Simulation summary

formula  space group  functional  E_form [eV per atom]
Cs2NaYbBr6  Fm-3m  r²SCAN+rVV10  -2.00
Ca4BiSbS  #63  r²SCAN+rVV10  -1.44
Sc6Ag5In  #65  r2SCAN  -0.32
Au5Bi  #65  r2SCAN  0.09